Calculated properties

compound; symmetry; method; result
Ba4GaON3; Pbca; DFT (r2SCAN); "electrons per atom (filled shells, Ba 5p) 5.9; band centre from the valence band top (filled shells, Ba 5p) -12.53 eV; electrons per atom (filled shells, Ga 4s) 0.9; band centre from the valence band top (filled shells, Ga 4s) -7.53 eV; electrons per atom (filled shells, Ga 4p) 1.3; band centre from the valence band top (filled shells, Ga 4p) -2.87 eV"
Ge2LaNbTi; I-4m2, no. 119; DFT (r2SCAN); "electrons per atom (filled shells, La 5d) 2.1; band centre from the Fermi level (filled shells, La 5d) -2.32 eV; electrons per atom (filled shells, La 4f) 0.2; band centre from the Fermi level (filled shells, La 4f) -1.47 eV; electrons per atom (filled shells, Ti 3d) 2.8; band centre from the Fermi level (filled shells, Ti 3d) -1.26 eV"
PdTi4Zn; P4/mmm, no. 123; DFT (r2SCAN); "electrons per atom (filled shells, Ti 3d) 3.0; band centre from the Fermi level (filled shells, Ti 3d) -1.41 eV; electrons per atom (filled shells, Pd 4d) 9.2; band centre from the Fermi level (filled shells, Pd 4d) -4.08 eV; electrons per atom (filled shells, Zn 3d) 9.9; band centre from the Fermi level (filled shells, Zn 3d) -7.29 eV"
AsLaS; Pnma, no. 62; DFT (r2SCAN); "electrons per atom (filled shells, S 3p) 4.7; band centre from the Fermi level (filled shells, S 3p) -2.82 eV"
Fe2Ga9La3; Immm, no. 71; DFT (r2SCAN); "electrons per atom (filled shells, La 5d) 2.3; band centre from the Fermi level (filled shells, La 5d) -2.44 eV; electrons per atom (filled shells, La 4f) 0.2; band centre from the Fermi level (filled shells, La 4f) -1.67 eV; electrons per atom (filled shells, Fe 3d) 6.7; band centre from the Fermi level (filled shells, Fe 3d) -2.44 eV"
Ce4ON3; Cmmm; DFT (r2SCAN); "electrons per atom (filled shells, N 2p) 3.9; band centre from the Fermi level (filled shells, N 2p) -2.99 eV"
GaGe2MgSr; I-4m2, no. 119; DFT (r2SCAN); "electrons per atom (filled shells, Ge 4p) 3.4; band centre from the Fermi level (filled shells, Ge 4p) -2.76 eV"
B5CoO10Sm; P2_1/c, no. 14; r2SCAN+U; "electrons per atom (filled shells, O 2p) 4.9; band centre from the valence band top (filled shells, O 2p) -3.68 eV"
GeLaORh; P4/nmm, no. 129; DFT (r2SCAN); "electrons per atom (filled shells, Ge 4s) 1.5; band centre from the Fermi level (filled shells, Ge 4s) -8.66 eV; electrons per atom (filled shells, Ge 4p) 2.7; band centre from the Fermi level (filled shells, Ge 4p) -2.86 eV; electrons per atom (filled shells, O 2p) 4.7; band centre from the Fermi level (filled shells, O 2p) -3.98 eV"
Bi2Hf6Si; P-62m, no. 189; DFT (r2SCAN); "electrons per atom (filled shells, Bi 6p) 3.6; band centre from the Fermi level (filled shells, Bi 6p) -4.23 eV"
C14H18Cl2N2O2Ti; Cc, no. 9; r2SCAN+rVV10; "electrons per atom (filled shells, C 2p) 2.9; band centre from the valence band top (filled shells, C 2p) -4.36 eV; electrons per atom (filled shells, O 2p) 4.7; band centre from the valence band top (filled shells, O 2p) -2.78 eV; electrons per atom (filled shells, Cl 3p) 5.5; band centre from the valence band top (filled shells, Cl 3p) -1.11 eV"
Cu2NV3; P4_132, no. 213; DFT (r2SCAN); "electrons per atom (filled shells, V 3d) 3.9; band centre from the Fermi level (filled shells, V 3d) -1.92 eV; electrons per atom (filled shells, Cu 3d) 9.6; band centre from the Fermi level (filled shells, Cu 3d) -3.37 eV; electrons per atom (filled shells, N 2p) 4.1; band centre from the Fermi level (filled shells, N 2p) -5.72 eV"
Ce2N2PuSb2; C2/m, no. 12; DFT (r2SCAN); "electrons per atom (filled shells, Pu 5f) 5.2; band centre from the valence band top (filled shells, Pu 5f) -1.18 eV; electrons per atom (filled shells, Sb 5s) 1.5; band centre from the valence band top (filled shells, Sb 5s) -8.85 eV; electrons per atom (filled shells, Sb 5p) 3.4; band centre from the valence band top (filled shells, Sb 5p) -2.01 eV"
GaIr2O6; P321; DFT (r2SCAN); "electrons per atom (filled shells, O 2p) 4.8; band centre from the Fermi level (filled shells, O 2p) -4.60 eV"
C10H12F4I2N2O2; P21/c; r2SCAN+rVV10; "electrons per atom (filled shells, N 2p) 2.5; band centre from the valence band top (filled shells, N 2p) -7.08 eV; electrons per atom (filled shells, I 5p) 4.9; band centre from the valence band top (filled shells, I 5p) -1.75 eV; electrons per atom (filled shells, F 2p) 5.1; band centre from the valence band top (filled shells, F 2p) -6.88 eV"
Ir2Y3; R-3, no. 148; DFT (r2SCAN); "electrons per atom (filled shells, Y 4d) 2.0; band centre from the Fermi level (filled shells, Y 4d) -2.53 eV; electrons per atom (filled shells, Ir 5d) 8.2; band centre from the Fermi level (filled shells, Ir 5d) -2.57 eV"
Rb3Tb3NpS8; R-3m; r2SCAN+rVV10; "electrons per atom (filled shells, S 3p) 4.8; band centre from the valence band top (filled shells, S 3p) -2.04 eV"
Fe14GaMo; Cmmm, no. 65; DFT (r2SCAN); "electrons per atom (filled shells, Ga 4p) 2.9; band centre from the Fermi level (filled shells, Ga 4p) -3.86 eV"
C4H6Cl4N2Te; P-1, no. 2; r2SCAN+rVV10; "electrons per atom (filled shells, C 2p) 2.7; band centre from the valence band top (filled shells, C 2p) -4.38 eV; electrons per atom (filled shells, H 1s) 0.6; band centre from the valence band top (filled shells, H 1s) -4.57 eV; electrons per atom (filled shells, N 2p) 3.6; band centre from the valence band top (filled shells, N 2p) -2.83 eV"
Sb2VZr5; I4/mcm, no. 140; DFT (r2SCAN); "electrons per atom (filled shells, Sb 5p) 3.7; band centre from the Fermi level (filled shells, Sb 5p) -3.57 eV"
Ba3Mg2Zn4; C2/m; DFT (r2SCAN); "electrons per atom (filled shells, Ba 5p) 6.0; band centre from the Fermi level (filled shells, Ba 5p) -14.31 eV; electrons per atom (filled shells, Zn 3d) 10; band centre from the Fermi level (filled shells, Zn 3d) -7.32 eV"
Ge4LaNi6; P-6m2, no. 187; DFT (r2SCAN); "electrons per atom (filled shells, Ge 4s) 1.4; band centre from the Fermi level (filled shells, Ge 4s) -9.44 eV; electrons per atom (filled shells, Ge 4p) 3.0; band centre from the Fermi level (filled shells, Ge 4p) -4.07 eV"
Ca3Ni7Sn2; R-3m, no. 166; DFT (r2SCAN); "electrons per atom (filled shells, Ni 3d) 9.0; band centre from the Fermi level (filled shells, Ni 3d) -1.68 eV; electrons per atom (filled shells, Sn 5s) 1.5; band centre from the Fermi level (filled shells, Sn 5s) -8.15 eV; electrons per atom (filled shells, Sn 5p) 3.2; band centre from the Fermi level (filled shells, Sn 5p) -3.86 eV"
BCrTa; Pnma, no. 62; DFT (r2SCAN); "electrons per atom (filled shells, Ta 5d) 3.9; band centre from the Fermi level (filled shells, Ta 5d) -3.15 eV; electrons per atom (filled shells, Cr 3d) 5.1; band centre from the Fermi level (filled shells, Cr 3d) -2.49 eV; electrons per atom (filled shells, B 2p) 2.6; band centre from the Fermi level (filled shells, B 2p) -3.70 eV"